Calculated properties

* As dangling bond (backed by two Ga and one In) with added OH near the interface of Al2O3 on In0.5Ga0.5As(110), depth 0.6 Å in In0.5Ga0.5As from interface 1, upper In0.5Ga0.5As(110)/Al2O3 interface: TASK (remark: one site in one model; one charge is only metastable; a lower structure may be missing; the passivant doesn't stay bonded at the defect; the defect moves or rebonds away from this site; its depth differs with its charge; the same calculation in HSE06 missed its lab check) -1/-2 CTL relative to the In0.5Ga0.5As VBM -0.02 eV